{"compound": "the reaction SiF* → F* + Si* on Si-terminated NbSi2(10-12) precovered with 13.7 Si per nm²", "system": "1.53 nm² cell", "method": "rev-vdW-DF2", "remark": "the layer has a lower arrangement that the search missed; the surface itself rearranges", "F-Si distance in the transition state (breaking bond) [Å]": 2.01, "magnitude of the transition state's imaginary frequency (rigid slab) [cm-1]": 178, "net Bader charge on the adsorbate in the transition state [e]": -0.64, "zero-point correction to the forward barrier [eV]": -0.04}
{"compound": "gas-phase dissociative electron attachment e⁻ + Ti(OMe)4(AsH3) → Ti(OMe)4⁻ + AsH3", "method": "B2GP-PLYP-D3(BJ)//ωB97X-D3(BJ)", "remark": "not checked against measurements", "thermochemical threshold energy at 0 K [eV]": 0.00}
{"compound": "AlH(N(CH3)2)* → AlH* + N(CH3)2* on the Al-terminated Ni2Al3(10-11) surface", "method": "harmonic transition-state theory on optB88-vdW//rev-vdW-DF2", "remark": "the same calculation in rev-vdW-DF2 missed its lab check on barriers", "log10 of the forward rate constant in s⁻¹ (200 °C)": 6.5, "log10 of the forward rate constant in s⁻¹ (300 °C)": 7.7, "log10 of the forward rate constant in s⁻¹ (400 °C)": 8.5, "log10 of the backward rate constant in s⁻¹ (300 °C, per site at unit coverages)": 5.7}
{"compound": "bare MgO(100)", "system": "ordered monolayer of the thiol C6H6S (R-SH → RS* + H*, R = phenyl, H* on a surface anion), 3.25 molecules per nm², 2 per cell", "method": "rev-vdW-DF2", "remark": "this kind of calculation missed its lab check; such changes were mostly too negative; protons moved, so the layer isn't quite the equation's product", "change in work function on coating (the step in the vacuum level, with no band bending) [eV]": 0.54}
{"compound": "Mn at the coincidence interface between Ir(111) and bilayer graphene", "system": "solute coverage of one atom per 0.83 nm², surface unit cells matched 13:16, relative rotation 13.9°, -0.5% and -0.5% strain on graphene", "method": "r2SCAN+rVV10", "remark": "not checked against measurements; an idealized interface, with no sites tried inside the graphene", "free-surface segregation energy from a substitutional site in bulk Ir (negative if bound) (solute on the graphene fracture surface) [eV]": 3.87}
{"compound": "GaAs:Sb (F-43m, N_Sb = 6.9×10²⁰ cm⁻³, 3.12% of As sites)", "system": "periodic neutral impurities, r2SCAN lattice of the undoped host", "method": "r2SCAN", "remark": "not checked against measurements", "calculated change in the band gap from the dopants' lattice strain alone [eV]": -0.064}
{"compound": "gaseous Zn(EtCp)2", "system": "name: bis(ethylcyclopentadienyl)zinc", "method": "binary-encounter-Bethe (BEB) theory on G0W0 levels//ωB97X-D3(BJ)", "remark": "not checked against measurements", "electron energy at the peak of the ionization cross section [eV]": 74}
{"compound": "initially clean diamond(100)-(2×1) with symmetric dimers after adsorption of 11.9 Cl atoms per nm²", "system": "lateral cell area of 1.01 nm²", "method": "RPBE//r2SCAN+rVV10", "remark": "r2SCAN+rVV10 missed its lab check on level shifts; r2SCAN+rVV10's magnetism here may be an artefact", "shift of the vacuum level from the unmodified surface (against the potential deep in the slab) [eV]": -0.09}
{"compound": "ZnTe", "system": "Ge(Zn), total spin moment of 0 μB in the +2 charge state and 1 μB in the +1 charge state", "method": "HISS", "remark": "such values missed their lab check", "emission width at 0 K (electron capture at charge +2) [eV]": 0.19, "emission width at 0 K (hole capture at charge +1) [eV]": 0.17}
{"compound": "Si3N4/Al0.25Ga0.75N system (polar Al0.25Ga0.75N orientations)", "system": "N atom (bonded to 2 Si at 1.73 to 1.74 Å and 1 Ga at 1.88 Å; 0.0 Å from the defect's centre; 1.1 Å into the amorphous Si3N4 from the interface at the metal face (0001) of Al0.25Ga0.75N) at an N dangling bond (backed by two Si and one Ga) (charge -1; 1.1 Å into the amorphous Si3N4 from the interface at the metal face (0001) of Al0.25Ga0.75N) in a stack", "method": "HSE06 ΔSCF", "remark": "atoms' shifts narrowly missed their lab check; one small model of the interface; includes this model's interface dipole", "core-level N 1s binding-energy shift (relative to the mean line inside the Al0.25Ga0.75N without the defect) [eV]": -1.54}
{"compound": "an O vacancy with added H near the interface of Al2O3 on cation-terminated In0.5Ga0.5As(001)", "system": "0.1 Å into the In0.5Ga0.5As from interface 1, the upper cation-terminated (001) face of In0.5Ga0.5As against Al2O3", "method": "HSE06", "remark": "one site in one model; the passivant doesn't stay bonded at the defect; not checked against measurements", "binding energy (positive if bound) relative to a free H atom (charge +1 before and after) [eV]": 3.03, "binding energy (positive if bound) relative to a free H atom (charge 0 before and after) [eV]": 1.50, "binding energy (positive if bound) relative to a free H atom (charge -1 before and after) [eV]": 3.35, "binding energy (positive if bound) relative to a free H atom (Fermi level at the VBM of In0.5Ga0.5As) [eV]": 2.70, "binding energy (positive if bound) relative to a free H atom (Fermi level at mid-gap of In0.5Ga0.5As) [eV]": 2.44, "binding energy (positive if bound) relative to a free H atom (Fermi level at the CBM of In0.5Ga0.5As) [eV]": 2.18}
{"compound": "polar orthorhombic (Pca21) ZrO2 with Y on 9.38% of the cation sites and V on 9.38% of the cation sites", "system": "stress-free, one quasi-random Zr26Y3V3O64 cell, uniform polarization reversal with the polar and spacer layers swapping roles", "method": "r2SCAN+rVV10", "remark": "the polar phase is strongly distorted", "mean travel of the anions relative to the cations [Å]": 0.415, "effective charge of an anion over its travel [e]": -1.98}